Simulation summary

We ran r2SCAN+rVV10 on rescaled rev-vdW-DF2 geometries on subsurface P interstitial in Rh(100) (1.7 P atoms/nm², lowest-energy site 2.15–4.3 Å below the surface) (remark: the same calculation in rev-vdW-DF2 missed its lab check on pure metals; a host atom moved far off its site) and found that its ΔE_abs for PH3(g) → P(abs) + 3/2 H2(g) (negative if exothermic) is 0.04 eV and its energy relative to the P adatom is 3.15 eV.
We ran RPBE on rescaled rev-vdW-DF2 geometries on O at a subsurface interstitial site of Si-terminated PtSi(011) (cell axes with b < a < c, 1.3 O/nm², most stable site 2.37–4.73 Å below the surface) (remark: the same calculation in rev-vdW-DF2 missed its lab check on pure metals) and found that its O incorporation energy referenced to gaseous H2O minus H2 (negative means exothermic) is 2.13 eV.